Within PBE0-D3(BJ)/SMD//B3LYP-D4, the Si–Si bond-breaking reaction between OH⁻ and SiH(GeH3)(SiH3)-SiH3, a cluster model for SiGe, in water (3 further explicit waters, etchant at 1 mol/L, associative path) (remark: this method missed its lab check) is found to have a ΔG‡(25 °C, largest rise from reactants or any earlier minimum) of 67.1 kJ mol⁻¹ and a decadic logarithm of the Eyring–Polanyi rate per bond in s⁻¹ at 25 °C with etchant at 1 mol dm⁻³ of 1.0. Within PBE0-D3(BJ)/SMD//B3LYP-D4, the aqueous Si(OSiH3)3-OH + H2F3⁻ reaction (Si–O cleavage, SiO2 cluster model) (3 further explicit waters, etchant at 1 mol/L, an alternative to the lowest path found, associative path) (remark: this method missed its lab check) is found to have a ΔG‡(25 °C, largest rise from reactants or any earlier minimum) of 59.1 kJ mol⁻¹. Within PBE0-D3(BJ)/SMD//B3LYP-D4, water-induced Zr–O bond scission in aqueous ZrF3-OZr(OH)3 (a molecular model of ZrO2) (3 further explicit waters, in pure water, hydrolysis) (remark: this method missed its lab check; the metal has fewer neighbors than in many solids, so may react far more easily than its film; the metal may hold too few waters; ωB97M-V's barriers on metals are below measured ones; forms with a further bridge, which can be much lower, were left out) is found to have a ΔG‡(25 °C, largest rise from reactants or any earlier minimum) of 48.1 kJ mol⁻¹ and a common logarithm of the transition-state theory (TST) rate per bond per second in pure water at 25 °C of 4.4. Within PBE0-D3(BJ)/SMD//B3LYP-D4, Si–Si bond scission in SiH(SiH3)2-SiH3 (Si cluster model) by aqueous F⁻ in the presence of NH4⁺ (3 further explicit waters, etchant at 1 mol/L, its parts already together, associative path) (remark: this method missed its lab check) is found to have a ΔG‡(25 °C, largest rise from reactants or any earlier minimum) of 132.3 kJ mol⁻¹ and a lg(k/s⁻¹) per bond from Eyring theory at 25 °C and c(preassociated etchant) = 1 mol/L of -10.4. the oxidative attack of Cl2 on the Si–Ge bond of the Si(GeH3)(OH)2–GeH3 cluster model of SiGe in water (3 further explicit waters, etchant at 1 mol/L, one-step oxidation) was studied in ωB97M-V/SMD//B3LYP-D4 (remark: this method missed its lab check; ωB97M-V's barriers for Ge and SiGe are far above those from measured etch rates), where its ΔG‡(25 °C, largest rise from reactants or any earlier minimum) equals 78.0 kJ mol⁻¹, its decadic logarithm of the Eyring–Polanyi rate per bond in s⁻¹ at 25 °C with etchant at 1 mol dm⁻³ equals -0.9 and its dilute-limit log k at 25 °C (k = second-order Eyring rate constant per bond in M⁻¹ s⁻¹) equals -0.9. Within ωB97M-V/C-PCM//B3LYP-D4, the cleavage of the Si-Cl bond in Si(OH)3-Cl by aqueous F⁻ (3 further explicit waters, etchant at 1 mol/L, an alternative to the lowest path found, direct path with no adduct) (remark: this method missed its lab check) is found to have a ΔG‡(25 °C, largest rise from reactants or any earlier minimum) of 28.2 kJ mol⁻¹. Within ωB97M-V/SMD//B3LYP-D4, the aqueous cleavage of the Ga-O bond of Ga(OH)2(H2O)-OGa(OH)2(H2O) (a cluster model of Ga2O3) by Cl⁻ (3 further explicit waters, etchant at 1 mol/L, a path on which the metal first binds the new group) (remark: this method missed its lab check; the metal has fewer neighbors than in many solids, so may react far more easily than its film; the metal may hold too few waters; ωB97M-V's barriers on metals are below measured ones; forms with a further bridge, which can be much lower, were left out) is found to have a ΔG‡(25 °C, largest rise from reactants or any earlier minimum) of 25.4 kJ mol⁻¹ and a decadic logarithm of the Eyring–Polanyi rate per bond in s⁻¹ at 25 °C with etchant at 1 mol dm⁻³ of 8.3. neutral aqueous hydrolysis of the Si–O linkage in a SiF3-OSi(NH2)3 cluster representing silicon oxynitride (3 further explicit waters, in pure water, an alternative to the lowest path found, associative path) was studied in ωB97M-V/SMD//B3LYP-D4 (remark: this method missed its lab check), where its ΔG‡(25 °C, largest rise from reactants or any earlier minimum) equals 58.5 kJ mol⁻¹. Within ωB97M-V/SMD//B3LYP-D4, the aqueous cleavage of the Si-N bond of Si(NH2)2F-NHSiH3 (a cluster model of silicon nitride) by H3PO4 (4 further explicit waters, etchant at 1 mol/L, associative path) (remark: this method missed its lab check; probably overstates the barrier, as another protonated group would leave first; ωB97M-V's Si-N barriers are far below those from measured etch rates) is found to have a ΔG‡(25 °C, largest rise from reactants or any earlier minimum) of 34.6 kJ mol⁻¹ and a decadic logarithm of the Eyring–Polanyi rate per bond in s⁻¹ at 25 °C with etchant at 1 mol dm⁻³ of 6.7. the aqueous cleavage of the Zr-O bond of Zr(OH)3-OZr(OH)3 (a cluster model of ZrO2) by HO2⁻ (keeping its O-O bond) (3 further explicit waters, etchant at 1 mol/L, a path on which the metal first binds the new group) was studied in PBE0-D3(BJ)/SMD//B3LYP-D4 (remark: this method missed its lab check; the metal has fewer neighbors than in many solids, so may react far more easily than its film; the metal may hold too few waters; ωB97M-V's barriers on metals are below measured ones; forms with a further bridge, which can be much lower, were left out), where its ΔG‡(25 °C, largest rise from reactants or any earlier minimum) equals 43.3 kJ mol⁻¹ and its decadic logarithm of the Eyring–Polanyi rate per bond in s⁻¹ at 25 °C with etchant at 1 mol dm⁻³ equals 5.2. the cleavage of the Mo–O bond by aqueous F⁻ in the MoO2(OH)-OMoO2OH cluster model of MoO3 (3 further explicit waters, etchant at 1 mol/L, a path on which the metal first binds the new group) was studied in ωB97M-V/SMD//B3LYP-D4 (remark: this method missed its lab check; the vibrations don't confirm a saddle; the metal has fewer neighbors than in many solids, so may react far more easily than its film; the metal may hold too few waters; ωB97M-V's barriers on metals are below measured ones; forms with a further bridge, which can be much lower, were left out), where its ΔG‡(25 °C, largest rise from reactants or any earlier minimum) equals 27.5 kJ mol⁻¹ and its decadic logarithm of the Eyring–Polanyi rate per bond in s⁻¹ at 25 °C with etchant at 1 mol dm⁻³ equals 8.0. Within ωB97M-V/SMD//B3LYP-D4, the aqueous cleavage of the Si-C bond of Si(OH)3-CH2Cl (a cluster model of a low-k film, as made or after a plasma) by water (3 further explicit waters, in pure water, associative path) (remark: this method missed its lab check) is found to have a ΔG‡(25 °C, largest rise from reactants or any earlier minimum) of 170.8 kJ mol⁻¹ and a common logarithm of the transition-state theory (TST) rate per bond per second in pure water at 25 °C of -17.1. Within LC-ωPBE-D3(BJ)/SMD//B3LYP-D4, the aqueous Si(OSiH3)2Cl-OSiH3 + OH⁻ reaction (Si–O cleavage, SiO2 cluster model) (3 further explicit waters, etchant at 1 mol/L, associative path) (remark: this method missed its lab check) is found to have a ΔG‡(25 °C, largest rise from reactants or any earlier minimum) of 65.4 kJ mol⁻¹ and a decadic logarithm of the Eyring–Polanyi rate per bond in s⁻¹ at 25 °C with etchant at 1 mol dm⁻³ of 1.3. Si-O bond breaking by HF(aq) plus H3O⁺(aq) in SiO2 modeled as a Si(OSiH3)2F-OSiH3 cluster (3 further explicit waters, etchant at 1 mol/L, its parts already together, associative path) was studied in ωB97M-V/C-PCM//B3LYP-D4 (remark: this method missed its lab check), where its ΔG‡(25 °C, largest rise from reactants or any earlier minimum) equals 82.1 kJ mol⁻¹ and its lg(k/s⁻¹) per bond from Eyring theory at 25 °C and c(preassociated etchant) = 1 mol/L equals -1.6. the aqueous cleavage of the Si-H bond of Si(GeH3)(SiH3)(OH)-H (a cluster model of SiGe) by F⁻ (3 further explicit waters, etchant at 1 mol/L, an alternative to the lowest path found, associative path) was studied in ωB97M-V/SMD//B3LYP-D4 (remark: this method missed its lab check), where its ΔG‡(25 °C, largest rise from reactants or any earlier minimum) equals 85.8 kJ mol⁻¹. B-O bond breaking by aqueous HCl etchant in a B(OH)2-OSi(OH)3 cluster model of BSG (borosilicate glass) (3 further explicit waters, etchant at 1 mol/L, its parts already together, associative path) was studied in PBE0-D3(BJ)/SMD//B3LYP-D4 (remark: this method missed its lab check), where its ΔG‡(25 °C, largest rise from reactants or any earlier minimum) equals 95.5 kJ mol⁻¹ and its lg(k/s⁻¹) per bond from Eyring theory at 25 °C and c(preassociated etchant) = 1 mol/L equals -3.9.